DFT results

formula	space group	functional	result
double perovskite Ca2CoReO6	-	r²SCAN+U	Pugh's ductility index (B/G) 2.38; longitudinal sound velocity 6.25 km s⁻¹; sound velocity vT (shear mode) 3.24 km s⁻¹; mean acoustic wave velocity 3.63 km s⁻¹; Debye temperature 478 K; minimum lattice thermal conductivity κ_min 1.4 W m-1 K-1
BiCoPaO5	C2/c, No. 15	r²SCAN+U	largest magnetic moment from the spin density integrated over an atomic sphere 2.47 μ_B